formula  space group  functional  result
Ca3CoMnO6  C2/c  r2SCAN+U  mean Bader charge (Ca) 1.58 e; mean Bader charge (Co) 1.29 e; mean Bader charge (Mn) 1.94 e; mean Bader charge (O) -1.33 e
Ti<sub>3</sub>CrRh<sub>2</sub>  Cmmm  r2SCAN  mean Bader charge (Ti) 1.29 e; mean Bader charge (Cr) -0.66 e; mean Bader charge (Rh) -1.60 e
Au<sub>6</sub>GaAl<sub>3</sub>  P2<sub>1</sub>/m  r2SCAN  mean Bader charge (Au) -1.08 e; mean Bader charge (Ga) 0.68 e; mean Bader charge (Al) 1.93 e
La<sub>6</sub>C<sub>2</sub>NCl<sub>3</sub>  C2/m  r2SCAN  mean Bader charge (La) 1.45 e; mean Bader charge (C) -2.09 e; mean Bader charge (N) -1.86 e; mean Bader charge (Cl) -0.88 e
Cd2CoBr6  P-31m  r2SCAN+U+rVV10  mean Bader charge (Cd) 1.08 e; mean Bader charge (Co) 1.14 e; mean Bader charge (Br) -0.55 e
FeAm<sub>4</sub>OS<sub>6</sub>  P6<sub>3</sub>mc  r2SCAN  mean Bader charge (Fe) 1.17 e; mean Bader charge (Am) 1.77 e; mean Bader charge (O) -1.30 e; mean Bader charge (S) -1.16 e
LaCo<sub>3</sub>Cu<sub>2</sub>  P6/mmm  r2SCAN  mean Bader charge (La) 1.41 e; mean Bader charge (Co) -0.23 e; mean Bader charge (Cu) -0.37 e
Sr<sub>2</sub>Cu<sub>2</sub>O<sub>5</sub>  Pbam  r2SCAN  mean Bader charge (Sr) 1.61 e; mean Bader charge (Cu) 1.26 e; mean Bader charge (O) -1.15 e